DFT results

Task: estimate the r²SCAN result for the Σ13 (320)[001] symmetric tilt grain boundary in rock-salt TiN.
Answer: closest N-N approach 2.65 angstrom, d_min(N-Ti) 1.95 angstrom and closest Ti-Ti approach 2.77 angstrom

Task: estimate the r²SCAN result for the (11-26) TB in TaN (WC structure).
Answer: closest N-N approach 2.60 angstrom, d_min(N-Ta) 2.04 angstrom and closest Ta-Ta approach 2.79 angstrom